DFT-r2SCAN run on trigonal Mg5BeP4 (P-3m1) finished: volume = 18 Å³ per atom